DFT results

the gas-phase reaction BBr3(py) → BBr3 + pyridine, py: pyridine | ωB97M-V//PBE0-D3(BJ) (remark: this method missed its lab check) | ΔG_rxn at 700 K and 1 bar: -4 kJ mol⁻¹